Computed values

alpha-quartz SiO2 (P3221, #154), pair made of silicon-site carbon and a potassium interstitial defect (C_Si–K_i), charge 0, spin 1/2, about C1 symmetry, nucleus: K with 7 O at 2.35 to 2.80 Å and 1 C at 3.04 Å, part of the defect, 3.04 Å from the atom with the most spin
functional: PBEsol on HSE06 geometries
remark: the isotropic part lacks core polarization
Fermi contact hyperfine coupling of ³⁹K: 4.86 MHz
b for ³⁹K (A∥ = a + 2b): 0.28 MHz